Computed values

ferroelectric LiNbO3 [R3c], Hf on Nb's site | HSE06 | dNN(Hf–O) at q = +1 1.97 Å | magnitude of the Hf displacement from its lattice site for defect charge +1 0.16 Å